Calculated properties

r2SCAN+rVV10 gives vanadium on Mo's site beside O on S's site in free-standing monolayer 2H-MoS2 a thermodynamically stable charge state with the Fermi level at mid-gap of -1 e.